aqueous conversion of [Ce(C3H2O4)(OH)(H2O)6] (dodecahedral, doublet, ligand bound by 1 carboxyl O) to [Ce(C3H2O4)(OH)(H2O)4] (capped octahedral, doublet, ligand bound by 2 carboxyl O), balanced by liquid water; ligand, in any protonation state: malonate by r2SCAN-D4/SMD//B3LYP-D4 with no outer waters (remark: not checked against measurements; Ce's f orbital was held fixed, which can move it by several kJ/mol) → standard Gibbs free energy change at 25 °C -6.8 kJ mol⁻¹
removal of one neutral chlorine atom from InCl₃⁺ in vacuum to leave InCl₂⁺ by ωB97M-V//ωB97X-D3(BJ) (remark: not checked against measurements) → dissociation energy at 0 K 0.77 eV
Ca substituting for Al at the 180° domain wall on (101̄0) in wurtzite AlN, the zigzag inversion boundary IDB*, charge -1, one defect per 185 Å² of wall by HSE06 on r2SCAN+rVV10 geometries (remark: not checked against measurements; uncorrected for its images' field, which can attract the wall) → domain-wall binding energy of the defect (positive = bound) 0.148 eV, magnitude of the defect energy difference between the two domains 0.000 eV
gaseous V(SH)4, name: tetrakis(sulfanyl)vanadium by ωB97X-D3(BJ) → distance from central V to ligand S 2.199 Å, smallest S–V–S valence angle 108 degrees, maximum S-V-S angle 112 degrees
polar orthorhombic (Pca21) ZrO2 with Sc on 12.5% of the cation sites and Nb on 12.5% of the cation sites, stress-free, one quasi-random Zr24Sc4Nb4O64 cell by r2SCAN meta-GGA → mean strain-clamped static permittivity, electronic plus ionic 27.6, ε_aa(0) at fixed strain, a being the long axis 23.1, ε_22(0), electronic plus ionic, at fixed strain 29.8, clamped static relative permittivity along the polar axis c 30.0
near-interface Ga dangling bond backed by three N, Al₂O₃ on Al₀.₂₅Ga₀.₇₅N(0001), 0.9 Å into the Al0.25Ga0.75N from interface 1, the Ga face, (0001), of Al0.25Ga0.75N against Al2O3, total charge 0, reaction: Ga• + HF → Ga-F + H by HISS (remark: one path at one site in one model; the released atom ends up bonded, not free; the reactants have a lower arrangement; not checked against measurements) → E_a (forward) 0.87 eV, ΔE_rxn 0.17 eV
gas-phase reaction Zn(OEt)2 + NH3 → Zn(NH2)(OEt) + EtOH by transition-state theory on r2SCAN-D4//PBE0-D3(BJ) (remark: not checked against measurements; the saddle lies below the separated products; the reactants first form a complex; the barrier from the reactants' complex may be much higher) → log10 of the effective first-order rate constant in s⁻¹ for 100 Pa of coreactant at 200 °C 3.4, log10 of the effective first-order rate constant in s⁻¹ for 100 Pa of coreactant at 300 °C 3.2, log10 of the effective first-order rate constant in s⁻¹ for 100 Pa of coreactant at 400 °C 3.1
electron-impact fragmentation of GaHFCl gas into the cation GaHCl⁺ and the atomic anion F⁻ by r2SCAN-D4//ωB97X-D3(BJ) (remark: not checked against measurements) → 0 K thermochemical threshold energy 9.75 eV
protonolysis reaction Pt(CH₂CHCH₂)₂(g) + HCl(g) → Pt(CH₂CHCH₂)Cl(g) + CH₃CHCH₂(g) by CCSD(T)//ωB97X-D3(BJ) (remark: the same calculation in ωB97M-V missed its lab check on transition metals' reaction enthalpies) → 298 K reaction enthalpy -16.4 kJ mol⁻¹
the reaction SiHF3* → SiHF2* + F* on Mo(111) by rev-vdW-DF2 (remark: this method missed its lab check; it probably has a faster way to split; the saddle is mainly another motion than the bond's breaking) → activation energy from the adsorbed reactant 0.17 eV, E_TS relative to the gas-phase reactant -0.15 eV
(101) face of alpha-cristobalite SiO₂ carrying 4.9 hydroxyls per square nanometre as single silanols, O atom (in H5HfO3Si; bonded to H and Hf; accepting an H bond from O; one of 2 alike) of the adsorbed product of the step Hf-O-H* + SiH3(NiPr2) → Hf-O-SiH3* + HNiPr2 (earlier: HfCl4 binds at O-H and loses Cl as HCl, then H2O replaces the grafted group's Cl with OH, releasing HCl (three times)), coverage 0.61 per nm² by HSE06 ΔSCF on r2SCAN+rVV10 geometries (remark: not checked against measurements; the product may have lower forms) → O 1s binding energy shift relative to O bonded to 2 H in gas-phase H₂O -2.23 eV
a-InGaZnO (In:Ga:Zn = 4:2:3), O atom (bonded to 3 In and 1 Zn at 2.02 to 2.25 Å), defect-free, quenched sample 4 by r2SCAN meta-GGA (remark: such values missed their lab check; a learned potential made the glass) → oxygen-17 quadrupolar coupling C_Q 1.66 MHz, electric-field-gradient (EFG) asymmetry η 0.55
diamond-cubic Ge (#227), Si-O pair (Si_{Ge}–Oᵢ), at the measured lattice, charge 0, atom: O with 1 Si at 1.61 Å and 1 Ge at 1.79 Å, part of the defect by r2SCAN meta-GGA → net Bader charge on O in the ground state -1.48 e
the gas-phase dissociative ionization e⁻ + ZrCl3(NHtBu) → ZrCl2(NHtBu)⁺ (rearranged) + Cl + 2 e⁻ by r2SCAN-D4//ωB97X-D3(BJ) (remark: not checked against measurements) → 0 K thermochemical threshold energy 11.58 eV
an isolated pair of neutral He and S atoms, lowest electronic state found, positive if the S end is positive by scalar-relativistic r2SCAN → dipole moment at a separation of 0.25 Å -0.53 D, dipole moment at a separation of 0.3 Å -0.38 D, dipole moment at a separation of 0.35 Å -0.42 D, dipole moment at a separation of 0.4 Å -0.54 D, dipole moment at a separation of 0.45 Å -0.65 D, dipole moment at a separation of 0.5 Å -0.76 D
reaction RuO(EtCp)* → Ru(EtCp)* + O* on Ru(10-15) by optB88-vdW//rev-vdW-DF2 (remark: the same calculation in rev-vdW-DF2 missed its lab check) → activation energy from the adsorbed reactant 0.30 eV
tetragonal (P42/nmc) Hf0.5Zr0.5O2 with La on 6.25% of the cation sites, Ti on 3.12% of the cation sites and compensating vacancies on 1.56% of the O sites, stress-free, one quasi-random Zr15Hf14La2TiO63 cell by r2SCAN+rVV10 (remark: the tetragonal cell is distorted, and is tetragonal only on average) → mean Born dynamical charge of La 4.25 e, mean Born dynamical charge of Hf 5.29 e, mean Born dynamical charge of Zr 5.38 e, mean Born dynamical charge of Ti 4.78 e, mean Born dynamical charge of O -2.67 e
clean C54-TiSi₂(001) surface, reaction [C4H9O3P]H* + HfCl4 → [C4H9O3P]HfCl3* + HCl at a full inhibitor layer of butylphosphonic acid (bound by BuPO3H2 → PC4H10O3* + H*; 3.8 per nm²), 1.57 nm² cell by optB88-vdW//r2SCAN+rVV10 (remark: not checked against measurements; a chelated product may be lower; the slab has a lower form) → energy of the adsorbed products relative to the separated reactants -0.86 eV, reaction energy from the separated reactants to the separated products -0.97 eV
initially bare β-Si3N4(10-10), after replacing 2.3 N per nm² by 3 Cl each, 1.32 nm² cell by RPBE//r2SCAN+rVV10 (remark: a rebuilt layer, which a real surface needn't reach) → shift of the vacuum level from the unmodified surface, relative to the potential deep in the slab 0.18 eV
a-InGaZnO (In:Ga:Zn = 1:2:1), Zn atom (bonded to 4 O at 1.93 to 2.03 Å), defect-free, quenched sample 4 by HSE06 on r2SCAN geometries (remark: such values missed their lab check; a learned potential made the glass) → nuclear quadrupole coupling constant C_Q of ⁶⁷Zn 37.0 MHz
adsorbate-free (111) surface of CoSi₂ with Si/Co/Si as its top three atomic layers, surface Co atom (bonded to 7 Si, and to C of the adsorbate; 0.5 Å below the adsorbate-free surface's top heavy atom) beside reacted hexafluorobutadiene (split into C4F5 (on Co and Si) and F (on Si)), coverage 0.91 per nm² by RPBE ΔSCF on r2SCAN+rVV10 geometries (remark: its lab check passed, but had no case like this; its calibration, in a metal, may not carry over; other products may be lower) → Co 2p3/2 binding energy (referenced to the Fermi level, calibrated to one measured line) 778.69 eV
dissociation of SbCl₂(NCO) into SbCl(NCO) and Cl in the gas phase by r2SCAN-D4//ωB97X-D3(BJ) (remark: not checked against measurements) → bond dissociation energy (BDE) at 0 K 3.40 eV
gas-phase dissociative ionization e⁻ + HfCl2(NMe2)2 → HfCl(NMe2)2⁺ + Cl + 2 e⁻ by B2GP-PLYP-D3(BJ)//ωB97X-D3(BJ) (remark: not checked against measurements) → 0 K thermochemical threshold energy 11.44 eV
molecule of H₂ occupying an interstice of the amorphous InGaZnO₄ network, mean over sites beside voids, Fermi level at the conduction band minimum, against H2 gas by r2SCAN meta-GGA (remark: a learned potential made the glass; not checked against measurements) → E_form (molecular H₂, charge 0) 0.09 eV
a-InGaZnO (In:Ga:Zn = 2:1:1), O atom (bonded to 3 In and 1 Zn; 3.51 Å from the defect) at interstitial H (charge +1; as a hydroxyl; nearest metals In at 2.6 Å, In at 2.7 Å, In at 2.7 Å, Zn at 2.8 Å and Ga at 3.2 Å) by HSE06 on r2SCAN geometries (remark: such values missed their lab check; a learned potential made the glass) → oxygen-17 quadrupolar coupling C_Q 2.85 MHz
P in place of one Ni atom in the top plane of the ferromagnetic Ni(111) surface by RPBE on rescaled rev-vdW-DF2 geometries (remark: the same calculation in rev-vdW-DF2 missed its lab check on pure metals) → reaction energy for substituting P for Ni, consuming PH₃(g) and releasing 3/2 H₂(g) and ferromagnetic Ni(s) -1.50 eV, E_segr from a like site at 4.0 Å depth to this site (negative if exothermic) -0.83 eV
gaseous InFI2⁺, doublet, cation of: fluorodiiodoindium by ωB97X-D3(BJ) → ω_1 (harmonic, 6 modes in ascending order) 75 1/cm, ω_2 (harmonic, 6 modes in ascending order) 91 1/cm, ω_3 (harmonic, 6 modes in ascending order) 96 1/cm, ω_4 (harmonic, 6 modes in ascending order) 170 1/cm, ω_5 (harmonic, 6 modes in ascending order) 229 1/cm, ω_6 (harmonic, 6 modes in ascending order) 684 1/cm
electron-impact fragmentation of TiHF gas into the cation TiF⁺ and the atomic anion H⁻ by PBE0-D3(BJ)//ωB97X-D3(BJ) (remark: not checked against measurements) → 0 K thermochemical threshold energy 9.09 eV
isolated neutral H–Os atom pair, lowest electronic state found, classical scattering by the repulsive part of the potential, by centre-of-mass energy by scalar-relativistic ωB97M-V (remark: not checked against measurements) → momentum-transfer cross section at 100 eV 1.18 Å², momentum-transfer cross section at 300 eV 0.589 Å², momentum-transfer cross section at 1000 eV 0.229 Å², momentum-transfer cross section at 3000 eV 0.0848 Å²
reaction cyclo[CH2CH2CH2CH2CH]* → cyclo[CH2CH2CH2CHCH]* + H* on Si-terminated TiSi(210) (axes b < c < a) by harmonic transition-state theory on r2SCAN+rVV10//rev-vdW-DF2 (remark: the same calculation in rev-vdW-DF2 missed its lab check on barriers) → log10 of the forward rate constant in s⁻¹ at 200 °C 8.0, log10 of the forward rate constant in s⁻¹ at 300 °C 8.9, log10 of the forward rate constant in s⁻¹ at 400 °C 9.5, log10 k_b (s⁻¹ per site, unit coverages) at 300 °C 9.2
Cr(CO)6 adsorbed on bare NiAl(110), coverage 1.08 per nm², reacted: split into CrC5O5 (on Al and Ni) and CO (on Ni), 1 Cr-C and 1 C-O bonds opened and 1 Cr-O bond formed by rev-vdW-DF2 (remark: the same calculation in r2SCAN+rVV10 missed its lab check; other products may be lower) → reactive adsorption energy from the gas (negative if exothermic) -1.48 eV
beta-Ga2O3 (C2/m), F on O's site next to N on O's site, in its lowest form at each charge by DD-r2SCAN (remark: the supercell may bias an open shell's anisotropy; not checked against measurements) → sensitivity of the defect formation energy to biaxial tensile strain in the (001) plane, charge state +1, electron chemical potential at the VBM -78 meV/%, linear coefficient of E_f(ε) for uniaxial stress in the [100] direction, ε > 0 in tension, charge state +1, ε_F at the VBM -2 meV/%